Formula  Space group  Functional  c44 [GPa]  ν (Hill average)  Longitudinal wave speed c_L in a polycrystal [km/s]  v_t (polycrystal) [km/s]  Debye temperature derived from elastic moduli [K]
Cu2Zn3O5  R3m, no. 160  MACE-MPA-0 (machine-learned potential)  17.54  0.406  5.407  2.156  316.4